DFT results

formula; symmetry; theory; energy of formation [eV/atom]
La4PdZn3; P4/mmm; DFT-r2SCAN; -0.44
NaAgF3; P21/c; DFT-r2SCAN; -1.99
ScAuAl4Ge2; R-3m; DFT-r2SCAN; -0.43
LaPaSe4; P4/mmm; r2SCAN+rVV10; -1.82
Pd2CuAg; R-3m; DFT-r2SCAN; -0.07
RbCdSb; P63/mmc; r2SCAN+rVV10; -0.49
Mo2Te3Se; P-6m2; r2SCAN+rVV10; -0.40
Zr2IrPdCu2Al2; P-4m2; DFT-r2SCAN; -0.65
ErNiGa2; Cmcm; DFT-r2SCAN; -0.71
SrCa3Pb2Te6; C2/m; r2SCAN+rVV10; -1.45
Fe3(O2)4(PO4)2; P-1; r2SCAN+U+rVV10; -1.26
PuBr2Cl2; Cmmm; r2SCAN+rVV10; -1.80